Computed values

Compound, Symmetry, Case, Functional, Remark, Result
hexagonal Hf10Ga3Sn2C6, No. 187, -, r²SCAN, -, G 104 GPa; elastic modulus 254 GPa
Gd4Fe3O12, P-1, -, r²SCAN, -, average volume per atom 11.9 Å^3/atom
trigonal Dy4O5S, No. 164, -, "G₀W₀@r²SCAN, before the exciton", 4f levels left out, "calculated E_g (G0W0, no excitonic correction) 5.05 eV"
MgCdS2, I-42d, (103) surface, r²SCAN+rVV10, -, E_surf 0.84 J/m2
tetragonal Cs2AuH2, No. 139, (100) face, r²SCAN+rVV10, -, workfunction 1.90 eV
tetragonal LuO(OH), No. 87, -, HSE, -, calculated E_g^dir 4.48 eV
rhombohedral Mg2HfTi2CN4, No. 160, -, DFT-LDA, -, formation enthalpy -1.49 eV per atom
orthorhombic ordered Ba0.5Ca0.5O2, No. 29, -, r²SCAN, -, calculated bandgap energy 2.77 eV